First-principles data

crystal & method & shortest bond from adsorbate C to surface Rh [Å] & longest C-C bond length within the adsorbate [Å] \\
\hline
cyclic adsorbate cyclo[CCHCH$_{2}$CHCHCHCHCH] on a Rh(100) slab & rev-vdW-DF2 & 2.07 & 1.54 \\